Simulation summary

LAK predicts that Ca-site Bi in MnCaC2O6 (R-3) (1 in 4) has a M_tot per cell of 21 μB and a largest single-site spin moment (m_max) of 4.573 μB.
PET-OMat-S (machine-learned potential) gives In2PSb (I-42d) an average volume per atom of 31 Å³ per atom.
HSE12s predicts that the (001) face of SnPdZr (Pnma) (11.8 Å film) has a calculated band-gap energy of 0.0 eV.
PET-OMAD-S (machine-learned potential) predicts that HfCa6Se5S3 (Fmm2) has a transverse elastic wave velocity in the polycrystal of 2.760 km s⁻¹ and a Debye temperature from elastic constants of 310.5 K.
DFT (r2SCAN) predicts that the (001) surface of TaPt2 (Cmcm) (7.1 Å film) has a calculated band-gap energy of 0.0 eV.
PET-OMat-S (machine-learned potential) gives the (11-20) face of InTi2N MAX phase (7.6 Å film) a surface energy of 1.8 J/m².
optB88-vdW predicts that the (001) surface of Au5Sn4 (I4/m) (8.1 Å film) (remark: doubtful) has a mean density of states in a window of roughly ±0.2 eV centred on E_F of 0.411 states/eV per atom.
PET-MAD-S 1.6 (machine-learned potential) gives a neutral missing Se atom (site 1 of 4) in a sheet of TaHf3Se8 (36-atom cell, from the pure elements) a ΔE_f of 3.1 eV.
DFT (PBEsol) gives Al3CuRu2 (Cmmm) an average volume per atom of 13 Å³ per atom.
WC predicts that the (100) surface of SrVCoP2 (I-4m2) (7.6 Å film) has a magnetic moment of 0.1 μ_B/atom.
DFT (PBEsol) predicts that a (10-11)-oriented film of Zr3O2 (about 12 Å thick, with Ti for the outermost Zr) has a largest single-site spin moment (m_max) of 0.237 μB.
hybrid DFT (HSE06) predicts that a (010)-oriented film of NiCuMg2Ge2 (about 12 Å thick ({001} on the underlying tetragonal axes), with Zn for the outermost Mg) has a calculated band-gap energy of 0.0 eV.